Simulation summary

Zn-on-Al or Zn-on-Ga substitutional defect at the interface of Al$_{0.5}$Ga$_{0.5}$As on (001) GaAs, 1.56×10¹⁴ per cm²; r2SCAN; dopant energy on the Al sublattice deep inside Al$_{0.5}$Ga$_{0.5}$As, relative to the primary interface site 0.12 eV; dopant energy on the Ga sublattice deep inside Al$_{0.5}$Ga$_{0.5}$As, relative to the primary interface site 0.12 eV
IrO$_{2}$ on a Ge(001) substrate; r2SCAN; energy per unit interface area -1.20 J/m2
Pa-3 PdSb2(100) on P41212 TeO2(101); r2SCAN+rVV10 with HSE06 band edges (remark: this method failed a lab check: a barrier's change between two metals on one substrate); n-type Schottky barrier height 1.56 eV; p-type Schottky barrier height 2.56 eV
film of LaScO$_{3}$(001) (Pnma) on RuAl(110) (Pm$\bar{3}$m); r2SCAN+rVV10 (remark: it rests on a soft mode; this method missed its lab check); film's through-thickness static dielectric constant κ 30.1